With HISS, we obtain for Ti3C2 (R3m) a computed Eg of 0.00 eV.
Calculations on La2GaAl2Ge (P-6m2) (ε_biax = +0.5% in the (0001) plane) with rev-vdW-DF2 yield a density of states within about 0.2 eV of the Fermi energy of 0.414 states/eV per atom, a strain energy of 0.595 meV/atom and an average in-plane stress (σxx + σyy)/2 (tensile > 0) of 0.777 GPa.
Calculations on LaPdGeN (P4/nmm) with PBEsol yield a C33 of 255.5 GPa, a C44 of 66.47 GPa, a Poisson's ratio νH in the Hill approximation of 0.329, an aggregate compressional wave velocity VP of 4.984 km/s, a transverse elastic wave velocity in the polycrystal of 2.519 km/s and a Debye temperature (elastic) of 326.2 K.
Calculations on K3InP2 (Ibam) with r2SCAN yield a volume per atom of 31.5 A^3/atom.
Calculations on Au3AgZn2 (P4/mmm) with HISS yield a density of states within about 0.4 eV of the Fermi energy of 0.210 states/eV per atom.
Calculations on Cs2Ga2BiAsO (Cm) with SevenNet-l3i5 (machine-learned potential) yield a bulk modulus of 11 GPa.
With r2SCAN, we obtain for Na2CdSiSe4 (I-42m) (remark: without LO-TO splitting) a highest-frequency Γ mode without LO–TO splitting of 406 cm⁻¹.
With LDA, we obtain for VRh (Pm-3m) an E_form of -0.13 eV atom⁻¹.